Calculated properties

According to transition-state theory on optB88-vdW//r2SCAN+rVV10, the reaction Ru(chd)(CO)2* + H2 → RuH(CO)2(chd·H)* (and then RuC8H10O2 leaves to the gas) on methylated amorphous SiO2 (a model of SiOCH), with 2.8 Si-CH3 and 1.4 OH per nm², carrying the product of Ru(chd)(CO)3 → Ru(chd)(CO)2* + CO (1.45 nm² cell, gas at 10 Pa) (remark: not checked against measurements; an upper limit; one patch of a glass that a learned potential made; the slab may have a lower form) has a log10 of net reaction events per site per second at 150 °C, disregarding competing reactions of -2.5, a log10 of net reaction events per site per second at 250 °C, disregarding competing reactions of -1.5, a log10 of net reaction events per site per second at 350 °C, disregarding competing reactions of -0.9 and a log10 of net reaction events per site per second at 450 °C, disregarding competing reactions of -0.4.
According to transition-state theory on r2SCAN+rVV10, the reaction TaCl5 → TaCl4* + Cl* on bare W(110) (1.13 nm² cell, gas at 10 Pa) (remark: this method missed its lab check on sticking probabilities; an upper limit; no saddle was found) has a log10 of net reaction events per site per second at 150 °C, disregarding competing reactions of 4.1, a log10 of net reaction events per site per second at 250 °C, disregarding competing reactions of 4.1, a log10 of net reaction events per site per second at 350 °C, disregarding competing reactions of 4.0 and a log10 of net reaction events per site per second at 450 °C, disregarding competing reactions of 4.0.
According to transition-state theory on r2SCAN+rVV10, the reaction Hf(NMe2)4 → Hf(NMe2)3* + NMe2* (Hf(NMe2)4 = tetrakis(dimethylamido)hafnium) at a full inhibitor layer of pyridine (bound by pyridine → pyridine*; 2.5 per nm²) on bare Ru(0001) (1.57 nm² cell, gas at 10 Pa) (remark: not checked against measurements; from a constrained structure, not a true saddle; the final products' energy is unknown; with estimated vibrations) has a log10 of net reaction events per site per second at 150 °C, disregarding competing reactions of -19.9, a log10 of net reaction events per site per second at 250 °C, disregarding competing reactions of -17.4 and a log10 of net reaction events per site per second at 350 °C, disregarding competing reactions of -15.6.
At the transition-state theory on optB88-vdW//r2SCAN+rVV10 level, the reaction O-[C4H12NSi]* + HfI4 → O-HfI3* + [C4H12NSi]I at a full inhibitor layer of bis(dimethylamino)dimethylsilane (bound by SiMe2(NMe2)2 + H* → SiC4H12N* + C2H7N; 1.7 per nm²) on amorphous HfO2 with 6.7 OH per 100 Å² of surface (1.19 nm² periodic slab, gas held at 10 Pa) (remark: not checked against measurements; an unconfirmed saddle; one patch of a glass that a learned potential made; with estimated vibrations) shows a log10 of net reaction events per site per second at 150 °C, disregarding competing reactions of -16.2, a log10 of net reaction events per site per second at 250 °C, disregarding competing reactions of -13.6 and a log10 of net reaction events per site per second at 350 °C, disregarding competing reactions of -11.8.
According to transition-state theory on optB88-vdW//r2SCAN+rVV10, the reaction Ru(chd)(CO)2* + H2 → Ru(chd)(CO)(H2)* + CO (with the co-reactant's H-H bond parted) on amorphous Si3N4 with 4.3 NH2 and 4.3 NH per nm², carrying the product of Ru(chd)(CO)3 → Ru(chd)(CO)2* + CO (1.16 nm² cell, gas at 10 Pa) (remark: not checked against measurements; a lower path may exist; its edge-sharing tetrahedra may be unusually reactive; one patch of a glass that a learned potential made; the slab has a lower form; with estimated vibrations) has a log10 of net reaction events per site per second at 150 °C, disregarding competing reactions of -14.9, a log10 of net reaction events per site per second at 250 °C, disregarding competing reactions of -11.3, a log10 of net reaction events per site per second at 350 °C, disregarding competing reactions of -8.9 and a log10 of net reaction events per site per second at 450 °C, disregarding competing reactions of -7.1.
At the transition-state theory on rev-vdW-DF2//r2SCAN+rVV10 level, the reaction [C2H3O2]* + MoF6 → F* + [C2H3O2]MoF5* at a full inhibitor layer of acetic acid (bound by AcOH + OH* → C2H3O2* + H2O; 5.4 per nm²), less one molecule per cell, on amorphous Al2O3 with 7.2 OH per 100 Å² of surface (1.11 nm² periodic slab, gas held at 10 Pa) (remark: not checked against measurements; from a constrained structure, not a true saddle; one patch of a glass that a learned potential made; the product can fall back, so it assumes a further step that takes 1 s; the reference layer relaxed to a lower form; the slab has a lower form; with estimated vibrations) shows a log10 of net reaction events per site per second at 250 °C, disregarding competing reactions of -16.0, a log10 of net reaction events per site per second at 400 °C, disregarding competing reactions of -15.3 and a log10 of net reaction events per site per second at 550 °C, disregarding competing reactions of -14.8.